formula, method, remark, result
a single Ta adatom on bare ZrN(100), transition-state theory on rev-vdW-DF2 with r²SCAN+rVV10's prefactor, the same calculation in r2SCAN+rVV10 missed its lab check on barriers; the program warned about an electronic state, per-path rate constant for hopping in the lowest-barrier direction at 25 °C 2.4e-08 s⁻¹; per-path rate constant for hopping in the lowest-barrier direction at 100 °C 0.00024 s⁻¹; per-path rate constant for hopping in the lowest-barrier direction at 250 °C 9.0 s⁻¹; per-path rate constant for hopping in the lowest-barrier direction at 400 °C 3100 s⁻¹
one In adatom on bare α-quartz SiO₂(0001) with a siloxane-closed (Si–O–Si) termination, transition-state theory on r²SCAN+rVV10, "this method missed its lab check on barriers; the search for paths was incomplete; a saddle lies slightly off the traced path; the prefactor is assumed, and may be tenfold off; only a scale, as the barrier is under 3 kT", per-path rate constant for hopping in the lowest-barrier direction at 25 °C 4.1e+11 s⁻¹; per-path rate constant for hopping in the lowest-barrier direction at 100 °C 8.8e+11 s⁻¹; per-path rate constant for hopping in the lowest-barrier direction at 250 °C 2.3e+12 s⁻¹; per-path rate constant for hopping in the lowest-barrier direction at 400 °C 4.2e+12 s⁻¹
isolated Mo adatom on Ag(111) under 3% biaxial compressive strain, transition-state theory on r²SCAN+rVV10, "not checked against measurements; only a scale, as the barrier is under 3 kT", per-path rate constant for hopping in the lowest-barrier direction at 25 °C 4.5e+11 s⁻¹; per-path rate constant for hopping in the lowest-barrier direction at 100 °C 5.4e+11 s⁻¹; per-path rate constant for hopping in the lowest-barrier direction at 250 °C 6.6e+11 s⁻¹; per-path rate constant for hopping in the lowest-barrier direction at 400 °C 7.4e+11 s⁻¹
single Pd adatom on θ-TaN(0001) where NH fills every position of the next N, transition-state theory on rev-vdW-DF2, the same calculation in r2SCAN+rVV10 missed its lab check on barriers; an idealized termination, per-path rate constant for hopping in the lowest-barrier direction at 25 °C 3.4e+10 s⁻¹
isolated Au adatom on Ti(0001) under 1.5% biaxial compressive strain, transition-state theory on RPBE with PBEsol's prefactor, "not checked against measurements; only a scale, as the barrier is under 3 kT", per-path rate constant for hopping in the lowest-barrier direction at 100 °C 1.2e+11 s⁻¹; per-path rate constant for hopping in the lowest-barrier direction at 250 °C 2.5e+11 s⁻¹; per-path rate constant for hopping in the lowest-barrier direction at 400 °C 3.8e+11 s⁻¹
"one Mg adatom on the H-saturated 4H-SiC(0001) surface, a single H on each topmost Si atom", transition-state theory on rev-vdW-DF2, "the same calculation in r2SCAN+rVV10 missed its lab check on barriers; a barrier under about 0.01 eV isn't resolved; the prefactor is assumed, and may be tenfold off; only a scale, as the barrier is under 3 kT", per-path rate constant for hopping in the lowest-barrier direction at 25 °C 4.7e+12 s⁻¹; per-path rate constant for hopping in the lowest-barrier direction at 100 °C 6.3e+12 s⁻¹; per-path rate constant for hopping in the lowest-barrier direction at 250 °C 9.3e+12 s⁻¹; per-path rate constant for hopping in the lowest-barrier direction at 400 °C 1.2e+13 s⁻¹
isolated F adatom on Al(110), transition-state theory on PBEsol with r²SCAN+rVV10's prefactor, the same calculation in r2SCAN+rVV10 missed its lab check on barriers, per-path rate constant for hopping in the lowest-barrier direction at 25 °C 2.6e+09 s⁻¹; per-path rate constant for hopping in the lowest-barrier direction at 100 °C 1e+10 s⁻¹; per-path rate constant for hopping in the lowest-barrier direction at 250 °C 5e+10 s⁻¹; per-path rate constant for hopping in the lowest-barrier direction at 400 °C 1.2e+11 s⁻¹
isolated Mn adatom on Ru(0001) under 3% biaxial compressive strain, transition-state theory on r²SCAN+rVV10, not checked against measurements, per-path rate constant for hopping in the lowest-barrier direction at 25 °C 2.1e+10 s⁻¹; per-path rate constant for hopping in the lowest-barrier direction at 100 °C 5.3e+10 s⁻¹
isolated Na adatom on Mo(100), transition-state theory on PBEsol, the same calculation in r2SCAN+rVV10 missed its lab check on barriers, per-path rate constant for hopping in the lowest-barrier direction at 25 °C 1.9e+10 s⁻¹; per-path rate constant for hopping in the lowest-barrier direction at 100 °C 4.7e+10 s⁻¹
isolated F adatom on Re(0001), transition-state theory on PBEsol with r²SCAN+rVV10's prefactor, the same calculation in r2SCAN+rVV10 missed its lab check on barriers, per-path rate constant for hopping in the lowest-barrier direction at 25 °C 1.7e+09 s⁻¹; per-path rate constant for hopping in the lowest-barrier direction at 100 °C 9.8e+09 s⁻¹; per-path rate constant for hopping in the lowest-barrier direction at 250 °C 7.3e+10 s⁻¹; per-path rate constant for hopping in the lowest-barrier direction at 400 °C 2.3e+11 s⁻¹
individual Pd adatom on a bare (1̄11)-oriented monoclinic ZrO₂ substrate, transition-state theory on PBEsol with r²SCAN+rVV10's prefactor, the same calculation in r2SCAN+rVV10 missed its lab check on barriers, per-path rate constant for hopping in the lowest-barrier direction at 25 °C 300 s⁻¹; per-path rate constant for hopping in the lowest-barrier direction at 100 °C 32000 s⁻¹; per-path rate constant for hopping in the lowest-barrier direction at 250 °C 6.5e+06 s⁻¹; per-path rate constant for hopping in the lowest-barrier direction at 400 °C 1.2e+08 s⁻¹
isolated Ta adatom on W(110) under 1.5% biaxial compressive strain, transition-state theory on RPBE with r²SCAN+rVV10's prefactor, not checked against measurements, per-path rate constant for hopping in the lowest-barrier direction at 25 °C 2.2 s⁻¹; per-path rate constant for hopping in the lowest-barrier direction at 100 °C 520 s⁻¹; per-path rate constant for hopping in the lowest-barrier direction at 250 °C 260000 s⁻¹; per-path rate constant for hopping in the lowest-barrier direction at 400 °C 8.3e+06 s⁻¹
a single Zr adatom on Zn(0001), transition-state theory on RPBE, "the same calculation in r2SCAN+rVV10 missed its lab check on barriers; the prefactor is assumed, and may be tenfold off", per-path rate constant for hopping in the lowest-barrier direction at 25 °C 0.0068 s⁻¹; per-path rate constant for hopping in the lowest-barrier direction at 100 °C 8.7 s⁻¹; per-path rate constant for hopping in the lowest-barrier direction at 250 °C 32000 s⁻¹; per-path rate constant for hopping in the lowest-barrier direction at 400 °C 3.3e+06 s⁻¹
a single W adatom on two layers of pseudomorphic Pt on Ir(111), transition-state theory on r²SCAN+rVV10, "not checked against measurements; the added element's arrangement is assumed; only a scale, as the barrier is under 3 kT", per-path rate constant for hopping in the lowest-barrier direction at 400 °C 2.3e+11 s⁻¹
single adatom of Na on a one-layer-thick MoSe₂ sheet, transition-state theory on HSE06//r²SCAN+rVV10 with r²SCAN+rVV10's prefactor, the same calculation in r2SCAN+rVV10 missed its lab check on barriers, per-path rate constant for hopping in the lowest-barrier direction at 25 °C 2.6e+10 s⁻¹; per-path rate constant for hopping in the lowest-barrier direction at 100 °C 6.6e+10 s⁻¹
adsorbed Nb monomer on ML 1T-ZrS₂, transition-state theory on r²SCAN+rVV10, this method missed its lab check on barriers; may depend on the cell and k-mesh, per-path rate constant for hopping in the lowest-barrier direction at 25 °C 1.1e-10 s⁻¹; per-path rate constant for hopping in the lowest-barrier direction at 100 °C 4.1e-06 s⁻¹; per-path rate constant for hopping in the lowest-barrier direction at 250 °C 0.67 s⁻¹; per-path rate constant for hopping in the lowest-barrier direction at 400 °C 520 s⁻¹
single Pd adatom on diamond(111) with one H on each top C atom, transition-state theory on PBEsol with r²SCAN+rVV10's prefactor, "the same calculation in r2SCAN+rVV10 missed its lab check on barriers; only a scale, as the barrier is under 3 kT", per-path rate constant for hopping in the lowest-barrier direction at 25 °C 8.5e+10 s⁻¹; per-path rate constant for hopping in the lowest-barrier direction at 100 °C 1.4e+11 s⁻¹; per-path rate constant for hopping in the lowest-barrier direction at 250 °C 2.4e+11 s⁻¹; per-path rate constant for hopping in the lowest-barrier direction at 400 °C 3.3e+11 s⁻¹
isolated In adatom on Os(0001), transition-state theory on r²SCAN+rVV10, this method missed its lab check on barriers, per-path rate constant for hopping in the lowest-barrier direction at 25 °C 3.1e+10 s⁻¹; per-path rate constant for hopping in the lowest-barrier direction at 100 °C 6.6e+10 s⁻¹
single V adatom on clean TiN(100), transition-state theory on r²SCAN+rVV10, this method missed its lab check on barriers; the program warned about an electronic state, per-path rate constant for hopping in the lowest-barrier direction at 25 °C 200000 s⁻¹; per-path rate constant for hopping in the lowest-barrier direction at 100 °C 4.7e+06 s⁻¹; per-path rate constant for hopping in the lowest-barrier direction at 250 °C 1.7e+08 s⁻¹; per-path rate constant for hopping in the lowest-barrier direction at 400 °C 1.2e+09 s⁻¹
a single Sb adatom on Pd(111), transition-state theory on r²SCAN+rVV10 with PBEsol's prefactor, "this method missed its lab check on barriers; the slab's magnetism may be an artefact; only a scale, as the barrier is under 3 kT", per-path rate constant for hopping in the lowest-barrier direction at 400 °C 2.1e+11 s⁻¹
lone Mn atom adsorbed on Pt(111) with both in-plane lattice constants expanded by 3%, transition-state theory on r²SCAN+rVV10 with PBEsol's prefactor, not checked against measurements; the slab's magnetism may be an artefact, per-path rate constant for hopping in the lowest-barrier direction at 25 °C 7.4e+09 s⁻¹; per-path rate constant for hopping in the lowest-barrier direction at 100 °C 2.5e+10 s⁻¹; per-path rate constant for hopping in the lowest-barrier direction at 250 °C 9.6e+10 s⁻¹
single adatom of Co on Cu(100) with one quarter of its top-layer sites taken by Bi, transition-state theory on r²SCAN+rVV10, "not checked against measurements; the adatom is metastable, as it's lower once it enters or rearranges the surface; the added element's arrangement is assumed", per-path rate constant for hopping in the lowest-barrier direction at 25 °C 95000 s⁻¹; per-path rate constant for hopping in the lowest-barrier direction at 100 °C 3.1e+06 s⁻¹; per-path rate constant for hopping in the lowest-barrier direction at 250 °C 1.6e+08 s⁻¹; per-path rate constant for hopping in the lowest-barrier direction at 400 °C 1.5e+09 s⁻¹
single F adatom on clean TaC(100), transition-state theory on RPBE with r²SCAN+rVV10's prefactor, the same calculation in r2SCAN+rVV10 missed its lab check on barriers, per-path rate constant for hopping in the lowest-barrier direction at 25 °C 7e-08 s⁻¹; per-path rate constant for hopping in the lowest-barrier direction at 100 °C 0.00067 s⁻¹; per-path rate constant for hopping in the lowest-barrier direction at 250 °C 24 s⁻¹; per-path rate constant for hopping in the lowest-barrier direction at 400 °C 7900 s⁻¹
isolated Fe adatom on Au(111), transition-state theory on PBEsol with r²SCAN+rVV10's prefactor, the same calculation in r2SCAN+rVV10 missed its lab check on barriers, per-path rate constant for hopping in the lowest-barrier direction at 25 °C 3.1e+10 s⁻¹; per-path rate constant for hopping in the lowest-barrier direction at 100 °C 7.8e+10 s⁻¹